GGA-PBEsol predicts that an isolated Cu adatom at an Ta-alloyed close-packed step edge on Cu(100) (Ta in alternate edge sites) (remark: the same calculation in r2SCAN+rVV10 missed its lab check on metal adatoms; the added element's arrangement is assumed) has an adsorption energy at the step's foot, from the free atom (negative if bound) of -3.908 eV.